Computed values

crystal  space group  case  method  remark  energy of substitution [eV]
FeTi2O5  P-1  N substituting for O (next to 2 Fe and 2 Ti), 1 in 20  AM05  doubtful: it includes the strain energy of another functional's geometry  2.57
HfSi$_{2}$  C2/c, #15  Gd substituting for Hf (GdHf), 1 out of 10  PBEsol  -  0.30
Au$_{4}$InBiSb$_{2}$  I4/mmm, #139  Ag substituting for Bi (AgBi), 1 out of 4  HSE06  doubtful  0.55
MgZn$_{6}$Te$_{7}$  R3m, #160  Al substituting for Zn (AlZn) (site 5 of 6), 1 out of 18  r²SCAN+D4  doubtful  1.44
Pt3Al  P4/mbm  Au substituting for Pt (site 2 of 3), 1 in 24  rev-vdW-DF2  doubtful: it includes the strain energy of another functional's geometry  0.48
CdGePAs  Cc, #9  Si substituting for P (SiP), 1 out of 8  PBEsol  -  1.25
Pt4Cu3Al  C2/m  Co substituting for Pt, 1 in 16  HSE06  doubtful: the cell isn't fully relaxed  0.40
YCo$_{2}$Ga$_{2}$  Cmme, #67  Zr substituting for Y (ZrY), 1 out of 6  vdW-DF-cx  doubtful: it includes the strain energy of another functional's geometry  0.73